First-principles data

formula; symmetry; case; functional; remark; result
nickel zinc germanide (Ni4Zn3Ge); I4/mmm, no. 139; (100) face, 7.7-Å-thick slab; HSE06 hybrid DFT; -; DOS within ~0.2 eV of E_F 0.371 states/eV per atom
Y2IrNi intermetallic; Amm2, no. 38; (010) face, 11.6-Å-thick slab; HSE06 hybrid DFT; -; work function 3.40 eV
Y5AgZn2 intermetallic; Fmmm, no. 69; neutral yttrium vacancy (15-fold site), 32-atom host supercell, chemical potentials taken from the elemental phases; HSE06 hybrid DFT; doubtful: it includes the strain energy of another functional's geometry; E_f 2.24 eV
silver ruthenium bromide (Ag2RuBr6); R-3, no. 148; isolated sheet, 1L; BEEF-vdW; -; magnetic moment 0.22 μB/atom
Mg3Ag2Ga4Al2; P-3m1; neutral Mg vacancy (13-fold site), 44-atom cell; DFT (PBEsol); -; DOS within ~0.4 eV of E_F 0.299 states/eV per atom
TiMo5IrAg intermetallic; Pmm2, no. 25; platinum atom occupying a silver lattice site, sublattice concentration 1/4; MACE-MPA-0 (machine-learned potential); -; substitution energy -2.21 eV
RuCoNi intermetallic; I4mm, no. 107; (110) face, 10.8-Å-thick slab; HSE06 hybrid DFT; -; "DOS within ~0.2 eV of E_F 0.396 states/eV per atom; spin polarisation near the Fermi level -22.38 %; largest local magnetic moment (spin contribution) 2.398 μ_B"
tin zinc oxide (Sn2ZnO3); Pmn2_1, no. 31; isolated sheet, 2L; rVV10; -; ionisation energy 5.13 eV
Ga7AlTe4Se4; P3m1, no. 156; silicon atom occupying a gallium lattice site (site 5 of 7), sublattice concentration 1/21; r²SCAN+D3(BJ); -; substitution energy 1.61 eV
Y8GeP3Te4; R-3m, no. 166; -; DFT (PBEsol); -; DOS within ~0.4 eV of E_F 0.317 states/eV per atom
yttrium platinum indium germanide (Y2Pt4InGe3); C222, no. 21; tin atom occupying a germanium lattice site (8-fold site), sublattice concentration 1/9; BEEF-vdW; -; DOS within ~0.4 eV of E_F 0.548 states/eV per atom
magnesium cadmium mercury telluride (MgCd3Hg4Te8); Pmm2, no. 25; neutral mercury antisite on the cadmium site (site 1 of 3), 32-atom host supercell, chemical potentials taken from the elemental phases; SevenNet-0+D3(BJ) (machine-learned potential); -; E_f 0.56 eV